Computed values

* tristrontium aluminate (Sr3Al2O6) in I4/mmm: r2SCAN, without spin-orbit coupling, over all directions electron effective mass 0.68 electron masses
* WO3 in R3c: r2SCAN+U density 7.17 g/cm³, energy above competing phases 9 meV/atom; vs expt.: WO3 (P21/c): density 7.16 g/cm³ (crystalline, approximate)
* LiNd3SiS7 in P6_3, (10-10) facet: DFT-r2SCAN surface energy 0.7 J/m²
* LiBaAl3N4 in P-1, (12-2) facet: r2SCAN+rVV10 surface energy 1.4 J/m²
* CsY2CuSe4 in Cmcm: r2SCAN+rVV10 density 5.33 g/cm³, energy above competing phases -4 meV/atom, cohesive energy 4.81 eV/atom
* BaThS3 in Pnma: DFT-r2SCAN volume 30 Å³ per atom
* LaRu2B2 in Fddd: DFT-r2SCAN formation energy -0.6 eV per atom
* Pd3Te2 in I4_132: DFT-r2SCAN density 8.79 g/cm³, energy above competing phases 181 meV/atom, cohesive energy 3.59 eV/atom, states at Fermi level 0.44 per eV per atom; vs expt.: Pd3Te2 (Rh3Te2 type, Cmcm): density 9.87 g/cm³ (X-ray density, X-ray diffraction)
* CsBaCa2SiAs in P4/nmm: DFT-r2SCAN shear modulus 14 GPa, Young's modulus 36 GPa
* Pt3Ag5Ga in P-3m1: DFT-r2SCAN formation energy -0.2 eV per atom
* Mg4Zn3O7 in Cmmm, (100) facet: the study of adsorption in HSE06+D4 (starting from r2SCAN's structures) adsorption energy of H2O by HSE06+D4 -0.64 eV
* CsBiO2 in R-3, (10-11) facet: r2SCAN+rVV10 surface energy 0.3 J/m²
* NiSiTe in R-3m: DFT-r2SCAN shear modulus 21 GPa, Young's modulus 54 GPa
* Ba3NF3 in P2_1/m: r2SCANh theoretical band gap 2.2 eV
* Ti2CrC3 in P63/mmc, (10-14) surface: DFT-r2SCAN work function 4.2 eV
* Sc2HfGa in P-3m1: DFT-r2SCAN formation energy -0.3 eV per atom
* SnMoO4 in Pnma: DFT-r2SCAN bulk modulus 18 GPa
* Ta6RhGa in Pm-3, neutral Ga-site vacancy, Ga-rich: DFT-r2SCAN formation energy 3.9 eV
* Pt3PbSb2 in Cmcm: DFT-r2SCAN formation energy -0.4 eV per atom
* CaY6Mn5O18 in P2_1: r2SCAN+U Young's modulus 182 GPa
* Zr3PbC2Bi in P2/m: DFT-r2SCAN magnetic moment 0.0 μB per atom
* HfGe2N4 in P4_122: DFT-r2SCAN formation energy -0.5 eV per atom
* CaMg3O4 in P6_3/mmc: DFT-r2SCAN magnetic moment 0.0 μB per atom
* ScZrBi2 in P-3m1: r2SCAN+rVV10 bulk modulus 76 GPa
* lithium aluminium oxide (LiAlO2) in P4_12_12: DFT-r2SCAN theoretical least direct gap 5.50 eV
* scandium digermanate (Sc2Ge2O7) in I-42d: DFT-r2SCAN magnetic moment 0.0 μB per atom
* NaBa4Lu3H6O6 in P21/c: DFT-r2SCAN formation energy -2.1 eV per atom
* Al4Si33C36 in P1: r2SCANh density 3.21 g/cm³, energy above competing phases 53 meV/atom
* Hf4N in P-3m1, (01-13) surface: DFT-r2SCAN surface energy 1.9 J/m²
* beta1-NdMg3: DFT-r2SCAN formation energy -0.1 eV per atom
* KNb2O4 in Pmmn, (010) facet: DFT-PBEsol work function 0.7 eV
* Mg6CdBi in P-6m2: DFT-PBEsol formation energy 0.0 eV per atom